{"formula": "Sc5GeTe4", "sg": "I4/m", "case": "(100) surface, 18.2 Å film", "xc": "r2SCAN", "surface energy [J/m^2]": 0.80}
{"formula": "InAgAu", "sg": "I4mm", "case": "(110)-oriented surface, 11.2-Å-thick slab", "xc": "OFR2", "remark": "doubtful", "workfunction [eV]": 4.28}
{"formula": "HfZrAg", "sg": "I4mm", "case": "(100) surface, 8.0 Å film", "xc": "r2SCAN", "density of states within about 0.2 eV of the Fermi energy [states/eV per atom]": 0.955}
{"formula": "Ca6S5", "sg": "C2/m", "case": "(010) surface, 11.9 Å film", "xc": "HSE06", "electron affinity χ [eV]": 2.00}
{"formula": "Sr2FeTaO6", "sg": "P21/c", "case": "(010) surface, 11.2 Å film", "xc": "PBEsol", "remark": "not the ground state", "magnetization M [μB/atom]": 0.50}
{"formula": "Y3Mg2Ca", "sg": "P4/mmm", "case": "Li_Mg defect, on 1 of 8 sublattice sites", "xc": "SevenNet-l3i5 (machine-learned potential)", "ΔE_sub [eV]": 0.55}
{"formula": "Ga2In2IrSr", "sg": "Pmma", "case": "(001)-oriented surface, 7.3-Å-thick slab", "xc": "HSE06", "computed bandgap energy [eV]": 0.00}
{"formula": "ordered W0.5Mo0.5S2", "case": "neutral S_Mo defect in a sheet, 24-atom supercell", "xc": "SCAN+rVV10", "ionization potential [eV]": 5.45}